First-principles data

We ran r2SCAN on Li8Nb7O24Ta (R3, no. 146) (remark: signs depend on the cell's orientation) and found that its Pockels coefficient (r33) is -26.4 pm/V, its Pockels coefficient (r51) is -16.2 pm/V, its Pockels coefficient (r13) is -8.95 pm/V, its Pockels coefficient (r22) is 4.88 pm/V, its Pockels coefficient (r11) is 0.12 pm/V and its Pockels coefficient (r41) is -0.01 pm/V.

When AlAs6Nb3O24 (R3, no. 146) is calculated with r2SCAN (remark: signs depend on the cell's orientation), the Pockels coefficient (r33) is 1.98 pm/V, the Pockels coefficient (r11) is 0.97 pm/V, the Pockels coefficient (r22) is -0.35 pm/V, the Pockels coefficient (r41) is -0.10 pm/V, the Pockels coefficient (r13) is -0.04 pm/V and the Pockels coefficient (r51) is -0.03 pm/V.

We ran r2SCAN on CdGeN2 (I-42d, no. 122) (remark: signs depend on the cell's orientation) and found that its Pockels coefficient (r41) is 0.30 pm/V and its Pockels coefficient (r63) is -0.02 pm/V.

When stannite CuGaSe4Zn2 (I-42m, no. 121) is calculated with r2SCAN (remark: signs depend on the cell's orientation), the Pockels coefficient (r63) is -2.61 pm/V and the Pockels coefficient (r41) is -2.51 pm/V.

We ran r2SCAN on SrAu2F8 (I422) (remark: signs depend on the cell's orientation) and found that its Pockels coefficient (r41) is -0.62 pm/V.

We ran r2SCAN on MgZn2O3 (Cc) (remark: signs depend on the cell's orientation) and found that its Pockels coefficient (r33) is -2.37 pm/V, its Pockels coefficient (r11) is 1.75 pm/V, its Pockels coefficient (r62) is -1.73 pm/V, its Pockels coefficient (r21) is -1.73 pm/V, its Pockels coefficient (r13) is 1.27 pm/V and its Pockels coefficient (r51) is 1.20 pm/V.

When Au3InTiTe4 (P-43m) is calculated with r2SCAN and r2SCAN+rVV10 (remark: signs depend on the cell's orientation), the Pockels coefficient (r41) is 0.93 pm/V.

We ran r2SCAN on P2SnZn (P-4m2, no. 115) (remark: signs depend on the cell's orientation) and found that its Pockels coefficient (r51) is 2.57 pm/V and its Pockels coefficient (r13) is 2.37 pm/V.

When orthorhombic perovskite BiInO3 (Pna2_1, no. 33) is calculated with r2SCAN (remark: signs depend on the cell's orientation), the Pockels coefficient (r33) is 9.72 pm/V, the Pockels coefficient (r13) is 2.36 pm/V, the Pockels coefficient (r51) is 2.25 pm/V, the Pockels coefficient (r23) is 2.00 pm/V and the Pockels coefficient (r42) is -0.42 pm/V.

We ran r2SCAN and r2SCAN+rVV10 on Cu(C4H4N2)(SCN) (P2_1, no. 4) (remark: signs depend on the cell's orientation) and found that its Pockels coefficient (r63) is 0.46 pm/V and its Pockels coefficient (r41) is 0.09 pm/V.

We ran r2SCAN and r2SCAN+rVV10 on AlInMgSe4 (I-4, no. 82) (remark: signs depend on the cell's orientation) and found that its Pockels coefficient (r41) is -3.39 pm/V, its Pockels coefficient (r63) is -2.64 pm/V, its Pockels coefficient (r51) is -0.29 pm/V and its Pockels coefficient (r13) is -0.01 pm/V.

We ran r2SCAN and r2SCAN+rVV10 on Ba2MgSb2 (Cmc2_1, no. 36) (remark: signs depend on the cell's orientation) and found that its Pockels coefficient (r33) is -2.08 pm/V, its Pockels coefficient (r23) is 1.90 pm/V, its Pockels coefficient (r42) is 1.46 pm/V, its Pockels coefficient (r13) is 0.33 pm/V and its Pockels coefficient (r51) is -0.14 pm/V.

We ran r2SCAN and r2SCAN+rVV10 on Al2MgSe3Te (P1, no. 1) (remark: signs depend on the cell's orientation) and found that its Pockels coefficient (r43) is 0.16 pm/V, its Pockels coefficient (r62) is -0.12 pm/V, its Pockels coefficient (r12) is 0.10 pm/V, its Pockels coefficient (r21) is 0.05 pm/V, its Pockels coefficient (r22) is -0.02 pm/V and its Pockels coefficient (r61) is 0.02 pm/V.

When Ga2S3 (Imm2, no. 44) is calculated with r2SCAN (remark: signs depend on the cell's orientation), the Pockels coefficient (r51) is 3.89 pm/V, the Pockels coefficient (r23) is -2.99 pm/V, the Pockels coefficient (r42) is -2.93 pm/V, the Pockels coefficient (r13) is 1.95 pm/V and the Pockels coefficient (r33) is 0.10 pm/V.

When BaF12P2 (P1, no. 1) is calculated with r2SCAN and r2SCAN+rVV10 (remark: signs depend on the cell's orientation), the Pockels coefficient (r13) is -0.03 pm/V, the Pockels coefficient (r33) is 0.02 pm/V, the Pockels coefficient (r51) is -0.01 pm/V, the Pockels coefficient (r43) is 0.00 pm/V, the Pockels coefficient (r42) is 0.00 pm/V and the Pockels coefficient (r53) is 0.00 pm/V.

When Ge2N3Na (Cmc2_1, no. 36) is calculated with r2SCAN (remark: signs depend on the cell's orientation), the Pockels coefficient (r13) is -0.74 pm/V, the Pockels coefficient (r23) is -0.73 pm/V, the Pockels coefficient (r33) is 0.66 pm/V, the Pockels coefficient (r51) is -0.64 pm/V and the Pockels coefficient (r42) is -0.38 pm/V.

When Sm3CuSiS7 (P63) is calculated with r2SCAN (remark: signs depend on the cell's orientation), the Pockels coefficient (r33) is -1.24 pm/V, the Pockels coefficient (r13) is 0.43 pm/V, the Pockels coefficient (r51) is -0.03 pm/V and the Pockels coefficient (r41) is 0.01 pm/V.

We ran r2SCAN on BaSi2O2N2 (Cmc21) (remark: signs depend on the cell's orientation) and found that its Pockels coefficient (r42) is 1.43 pm/V, its Pockels coefficient (r51) is -0.98 pm/V, its Pockels coefficient (r13) is -0.66 pm/V, its Pockels coefficient (r33) is 0.28 pm/V and its Pockels coefficient (r23) is 0.07 pm/V.

We ran r2SCAN on Ag2La2O2SSe (P4mm, no. 99) (remark: signs depend on the cell's orientation) and found that its Pockels coefficient (r33) is 0.90 pm/V, its Pockels coefficient (r51) is 0.15 pm/V and its Pockels coefficient (r13) is -0.11 pm/V.

We ran r2SCAN on ClGa3Li4O12Si3 sodalite (remark: signs depend on the cell's orientation) and found that its Pockels coefficient (r41) is -0.64 pm/V.

We ran r2SCAN on Cd2GeP4Si (I-4, no. 82) (remark: signs depend on the cell's orientation) and found that its Pockels coefficient (r41) is -3.78 pm/V, its Pockels coefficient (r63) is -3.77 pm/V, its Pockels coefficient (r51) is 0.46 pm/V and its Pockels coefficient (r13) is 0.41 pm/V.

We ran r2SCAN on AsCaP (C2, no. 5) (remark: signs depend on the cell's orientation) and found that its Pockels coefficient (r63) is 0.93 pm/V, its Pockels coefficient (r22) is -0.87 pm/V, its Pockels coefficient (r12) is -0.79 pm/V, its Pockels coefficient (r61) is -0.65 pm/V, its Pockels coefficient (r32) is 0.36 pm/V and its Pockels coefficient (r41) is 0.17 pm/V.

When BaMgSb2Sr (Cmc2_1, no. 36) is calculated with r2SCAN and r2SCAN+rVV10 (remark: signs depend on the cell's orientation), the Pockels coefficient (r33) is 1.86 pm/V, the Pockels coefficient (r23) is -1.72 pm/V, the Pockels coefficient (r42) is -1.17 pm/V, the Pockels coefficient (r13) is -0.86 pm/V and the Pockels coefficient (r51) is 0.26 pm/V.

We ran r2SCAN on Ag2SiS3 (Cc) (remark: signs depend on the cell's orientation) and found that its Pockels coefficient (r13) is 1.08 pm/V, its Pockels coefficient (r33) is -0.97 pm/V, its Pockels coefficient (r31) is -0.82 pm/V and its Pockels coefficient (r53) is -0.27 pm/V.

We ran r2SCAN on N2TiZn (P3m1, no. 156) (remark: signs depend on the cell's orientation) and found that its Pockels coefficient (r51) is 30.0 pm/V, its Pockels coefficient (r22) is -1.20 pm/V, its Pockels coefficient (r13) is 0.12 pm/V and its Pockels coefficient (r33) is 0.02 pm/V.

We ran r2SCAN on P10Zn7 (Fdd2, no. 43) (remark: signs depend on the cell's orientation) and found that its Pockels coefficient (r13) is -0.55 pm/V, its Pockels coefficient (r51) is 0.38 pm/V, its Pockels coefficient (r23) is 0.21 pm/V, its Pockels coefficient (r33) is -0.19 pm/V and its Pockels coefficient (r42) is -0.06 pm/V.

When Bi4Ni4Zr3 (I-42m, no. 121) is calculated with r2SCAN (remark: signs depend on the cell's orientation), the Pockels coefficient (r41) is 1.99 pm/V and the Pockels coefficient (r63) is 1.88 pm/V.

When B2CS (I-42d, no. 122) is calculated with r2SCAN (remark: signs depend on the cell's orientation), the Pockels coefficient (r63) is -0.22 pm/V and the Pockels coefficient (r41) is -0.12 pm/V.

We ran r2SCAN on AlGaMgO4 (P4_122, no. 91) (remark: signs depend on the cell's orientation) and found that its Pockels coefficient (r41) is 0.03 pm/V.

We ran r2SCAN on AlAsSeZn (R3m, no. 160) (remark: signs depend on the cell's orientation) and found that its Pockels coefficient (r33) is -1.58 pm/V, its Pockels coefficient (r22) is 1.41 pm/V, its Pockels coefficient (r51) is 1.24 pm/V and its Pockels coefficient (r13) is 1.22 pm/V.

When MgAl2Te2Se2 (C2) is calculated with r2SCAN and r2SCAN+rVV10 (remark: signs depend on the cell's orientation), the Pockels coefficient (r41) is -0.34 pm/V and the Pockels coefficient (r63) is -0.26 pm/V.

When Ba2In2O5 (Pmm2, no. 25) is calculated with r2SCAN (remark: signs depend on the cell's orientation), the Pockels coefficient (r23) is 3.95 pm/V, the Pockels coefficient (r42) is 2.18 pm/V, the Pockels coefficient (r33) is -1.71 pm/V, the Pockels coefficient (r13) is -1.69 pm/V and the Pockels coefficient (r51) is -0.11 pm/V.